Simulation summary

The reaction Hf(NMe2)4 → Hf(NMe2)3* + NMe2* (Hf(NMe2)4 = tetrakis(dimethylamido)hafnium) at a full inhibitor layer of butyltrihydroxysilane (bound by Si(nBu)(OH)3 → SiC4H11O3* + ½ H2; 5.1 per nm²), less one molecule per cell, on bare Ru(0001) (1.57 nm² cell) was studied in r2SCAN+rVV10 (remark: not checked against measurements; from a constrained structure, not a true saddle; the reference layer relaxed to a lower form), where its apparent activation energy relative to the separated reactants equals 2.98 eV, its activation energy from the adsorbed state equals 3.61 eV and its increase in TS energy caused by the inhibitor, relative to the uninhibited surface, each at its best site equals 6.17 eV.
Within r2SCAN+rVV10, the reaction O-H* + RuCpEt(CO)2 → O-RuEt(CO)2* + CpH (RuCpEt(CO)2 = dicarbonyl(cyclopentadienyl)(ethyl)ruthenium) at a full inhibitor layer of acetic acid (bound by AcOH + OH* → C2H3O2* + H2O; 3.4 per nm²) on amorphous SiO2 with 4.1 OH per nm² (1.45 nm² cell) (remark: not checked against measurements; one patch of a glass that a learned potential made; the slab has a lower form) is found to have an apparent activation energy relative to the separated reactants of 1.71 eV, an activation energy from the adsorbed state of 2.44 eV, an increase in TS energy caused by the inhibitor, relative to the uninhibited surface, each at its best site of 1.21 eV, a ΔE_rxn (separated reactants → adsorbed products) of 0.65 eV and a ΔE, separated reactants → separated products of 0.89 eV.
Within ωB97M-V//r2SCAN+rVV10, the reaction Hf(NMe2)4 → HfC8H24N4(H)* (in which the surface's O-H bond parts, with what it took from the surface in brackets; Hf(NMe2)4 = tetrakis(dimethylamido)hafnium) at a full inhibitor layer of FC6H4NH2 (bound by FC6H4NH2 + OH* → C6H5NF* + H2O; 3.3 per nm²), less one molecule per cell, on a-HfO2 (6.7 OH/nm²) (cell footprint 1.19 nm²) (remark: not checked against measurements; from a constrained structure, not a true saddle; one patch of a glass that a learned potential made) is found to have an apparent activation energy relative to the separated reactants of -1.34 eV.
The reaction MoO2Cl2 → MoO2Cl* + Cl* at a full inhibitor layer of aniline (bound by aniline → C6H6N* + ½ H2; 3.7 per nm²) on Cu(110) (clean surface) (cell footprint 1.08 nm²) was studied in rev-vdW-DF2//r2SCAN+rVV10 (remark: not checked against measurements; an inhibitor lifts off the surface, over an unknown barrier; includes a rearrangement of the surface; the inhibitors move aside, over an unknown barrier; the top may be a constrained point on the way into the layer), where its apparent activation energy relative to the separated reactants equals 0.96 eV.
The reaction [C5H7O2]* + Mo(CO)6 → [C5H7O2]Mo(CO)5* + CO at a full inhibitor layer of acetylacetone (enol) (bound by Hacac → C5H7O2* + ½ H2; 3.4 per nm²) on clean TiN(100) surface (cell footprint 1.78 nm²) was studied in rev-vdW-DF2//r2SCAN+rVV10 (remark: not checked against measurements; from a constrained structure, not a true saddle), where its apparent activation energy relative to the separated reactants equals 4.01 eV.
The reaction Hf(NMe2)4 → Hf(NMe2)3* + NMe2* (Hf(NMe2)4 = tetrakis(dimethylamido)hafnium) at a full inhibitor layer of imidazole (bound by imidazole → C3H3N2* + ½ H2; 6.1 per nm²), less one molecule per cell, on W(110) (clean surface) (cell footprint 1.48 nm²) was studied in r2SCAN+rVV10 (remark: not checked against measurements; the inhibitors move aside, over an unknown barrier), where its apparent activation energy relative to the separated reactants equals 1.19 eV, its activation energy from the adsorbed state equals 2.39 eV, its increase in TS energy caused by the inhibitor, relative to the uninhibited surface, each at its best site equals 4.77 eV and its ΔE_rxn (separated reactants → adsorbed products) equals 0.86 eV.
The reaction O-[C3H9Si]* + HfCl4 → O-HfCl3* + [C3H9Si]Cl at a full inhibitor layer of (dimethylamino)trimethylsilane (bound by SiMe3(NMe2) + H* → SiC3H9* + C2H7N; 3.3 per nm²), less one molecule per cell, on Si0.5Ge0.5(100) carrying OH on the Si and H on the Ge of each dimer, alternately on either side of the row (cell footprint 1.22 nm²) was studied in ωB97M-V//r2SCAN+rVV10 (remark: not checked against measurements; one random arrangement of the alloy), where its apparent activation energy relative to the separated reactants equals 0.94 eV, its activation energy from the adsorbed state equals 2.28 eV, its ΔE_rxn (separated reactants → adsorbed products) equals 0.04 eV and its ΔE, separated reactants → separated products equals -0.03 eV.
Within rev-vdW-DF2//r2SCAN+rVV10, the reaction O-[C6H11]* + MoCl5 → O-MoCl4* + [C6H11]Cl* at a full inhibitor layer of 3-hexyne (bound by hexyne + H* → C6H11*; 2.8 per nm²) on native cobalt oxide, modelled as wurtzite CoO(0001) with 5.7 bridging OH/nm² (cell footprint 1.40 nm²) (remark: not checked against measurements; a higher saddle may lie on the way; an unconfirmed saddle; other bonds change too; this method nearly closes the oxide's gap) is found to have an apparent activation energy relative to the separated reactants of 1.61 eV.
The reaction MoOCl4 → MoCl4* + O* on (NH2 + H)/Si(100)-(2×1) (1 NH2 and 1 H per dimer, all NH2 on the same side of the row) (cell footprint 1.18 nm²) was studied in rev-vdW-DF2//r2SCAN+rVV10 (remark: r2SCAN+rVV10 missed its lab check on barriers), where its apparent activation energy relative to the separated reactants equals -0.36 eV.
Within rev-vdW-DF2//r2SCAN+rVV10, the reaction [C8H18O3P]* + Mo(CO)6 → [C8H18O3P]Mo(CO)5* + CO at a full inhibitor layer of octylphosphonic acid (bound by OctPO3H2 → PC8H18O3* + ½ H2; 5.9 per nm²) on Mo(110) (clean surface) (cell footprint 1.54 nm²) (remark: not checked against measurements; from a constrained structure, not a true saddle) is found to have an apparent activation energy relative to the separated reactants of 11.95 eV and an activation energy from the adsorbed state of 12.25 eV.
Within optB88-vdW//r2SCAN+rVV10, the reaction O-H* + MoCl5 → O-MoCl4* + HCl at a full inhibitor layer of trimethoxy(phenyl)silane (bound by SiPh(OMe)3 + H* → SiC8H11O2* + CH4O; 1.8 per nm²), less one molecule per cell, on amorphous Al2O3 with 7.2 OH per nm² (1.11 nm² cell) (remark: not checked against measurements; one patch of a glass that a learned potential made; the slab has a lower form) is found to have an apparent activation energy relative to the separated reactants of -1.07 eV, an activation energy from the adsorbed state of 0.65 eV, an increase in TS energy caused by the inhibitor, relative to the uninhibited surface, each at its best site of 0.16 eV, a ΔE_rxn (separated reactants → adsorbed products) of -1.88 eV and a ΔE, separated reactants → separated products of -1.54 eV.
Within r2SCAN+rVV10, the reaction MoO2Cl2 → MoOCl2* + O* at a full inhibitor layer of (dimethylamino)trimethylsilane (bound by SiMe3(NMe2) → SiC5H14N* + ½ H2; 0.9 per nm²) on bare NiSi(010), in the setting Pnma, whose b is the shortest axis (1.13 nm² cell) (remark: not checked against measurements; from a constrained structure, not a true saddle; the slab has a lower form) is found to have an apparent activation energy relative to the separated reactants of -2.92 eV and an increase in TS energy caused by the inhibitor, relative to the uninhibited surface, each at its best site of -0.46 eV.
The reaction N-H* + Hf(NMe2)4 → N-Hf(NMe2)3* + HNMe2 (Hf(NMe2)4 = tetrakis(dimethylamido)hafnium) at a full inhibitor layer of (dimethylamino)trimethylsilane (bound by SiMe3(NMe2) + H* → SiC3H9* + C2H7N; 2.5 per nm²), less one molecule per cell, on amorphous Si2N2O with 1.7 NH2, 3.4 OH and 3.4 NH per nm² (1.18 nm² cell) was studied in optB88-vdW//r2SCAN+rVV10 (remark: not checked against measurements; its edge-sharing tetrahedra may be unusually reactive; one patch of a glass that a learned potential made; the slab has a lower form), where its apparent activation energy relative to the separated reactants equals 0.25 eV, its activation energy from the adsorbed state equals 1.38 eV, its increase in TS energy caused by the inhibitor, relative to the uninhibited surface, each at its best site equals 1.46 eV, its ΔE_rxn (separated reactants → adsorbed products) equals -0.33 eV and its ΔE, separated reactants → separated products equals -0.53 eV.
Within rev-vdW-DF2//r2SCAN+rVV10, the reaction Ru(dmbd)(CO)3 → Ru(dmbd)(CO)2* + CO (Ru(dmbd)(CO)3 = tricarbonyl(2,3-dimethylbutadiene)ruthenium) on hydroxylated wurtzite ZnO(0001), with 5.6 bridging OH per nm² (1.08 nm² cell) (remark: r2SCAN+rVV10 missed its lab check on barriers; the polar slab has an unscreened field) is found to have an apparent activation energy relative to the separated reactants of 0.73 eV.
Within optB88-vdW//r2SCAN+rVV10, the reaction Ru(chd)(CO)3 → RuC9H8O3* (in which its C bonds to the surface's O; Ru(chd)(CO)3 = tricarbonyl(1,3-cyclohexadiene)ruthenium) on non-crystalline RuO2 skin on Ru(0001) carrying 3.8 OH groups per nm² (native oxide of ruthenium, modelled) (cell footprint 1.57 nm²) (remark: r2SCAN+rVV10 missed its lab check on barriers; its electronic state is in doubt; one patch of a glass that a learned potential made) is found to have an apparent activation energy relative to the separated reactants of -0.79 eV.
The reaction N-H* + SiCl4 → N-SiCl3* + HCl on amorphous Si3N4 surface with 4.3 NH2 nm⁻² and 4.3 NH nm⁻² (cell footprint 1.16 nm²) was studied in HSE06-D3(BJ)//r2SCAN+rVV10 (remark: r2SCAN+rVV10 missed its lab check on barriers; a lower path may exist; an adduct forms first, over the path's highest saddle; its edge-sharing tetrahedra may be unusually reactive; one patch of a glass that a learned potential made; the slab has a lower form), where its transition-state energy (relative to the separated reactants, after an earlier step) equals -0.58 eV and its transition-state energy of an earlier step on adsorption (relative to the separated reactants) equals -0.40 eV.
The reaction O-H* + Ru(tmm)(CO)3 → O-Ru(CO)3(tmm·H)* (Ru(tmm)(CO)3 = tricarbonyl(trimethylenemethane)ruthenium) at a full inhibitor layer of ethanol (bound by EtOH + OH* → C2H5O* + H2O; 3.4 per nm²), less one molecule per cell, on a-MoO3 with 4.1 OH/nm² (Mo native oxide model) (cell footprint 1.46 nm²) was studied in HSE06-D3(BJ)//r2SCAN+rVV10 (remark: not checked against measurements; a higher saddle may lie on the way; a structure isn't fully relaxed; from a constrained structure, not a true saddle; one patch of a glass that a learned potential made), where its apparent activation energy relative to the separated reactants equals 0.29 eV, its activation energy from the adsorbed state equals 1.08 eV and its increase in TS energy caused by the inhibitor, relative to the uninhibited surface, each at its best site equals 0.31 eV.
The reaction Mo(PhEt)2 → C16H19Mo* + H* (by C-H scission, with the H going to the surface's N; Mo(PhEt)2 = bis(ethylbenzene)molybdenum) on bare c-TaN(100) (distorted) (cell footprint 1.54 nm²) was studied in rev-vdW-DF2//r2SCAN+rVV10 (remark: r2SCAN+rVV10 missed its lab check on barriers; a higher saddle may lie on the way; a structure isn't fully relaxed; its electronic state is in doubt; the ideal slab's distortion is peculiar to this cell), where its apparent activation energy relative to the separated reactants equals -0.53 eV.
Within r2SCAN+rVV10, the reaction Ru(EtCp)2 → Ru(EtCp)* + EtCp* (Ru(EtCp)2 = bis(ethylcyclopentadienyl)ruthenium) at a full inhibitor layer of (dimethylamino)trimethylsilane (bound by SiMe3(NMe2) → SiC5H14N* + ½ H2; 2.0 per nm²), less one molecule per cell, on bare Rh(111) (0.99 nm² cell) (remark: not checked against measurements; from a constrained structure, not a true saddle; r2SCAN+rVV10's magnetism here may be an artefact) is found to have an apparent activation energy relative to the separated reactants of 0.12 eV and an increase in TS energy caused by the inhibitor, relative to the uninhibited surface, each at its best site of 2.63 eV.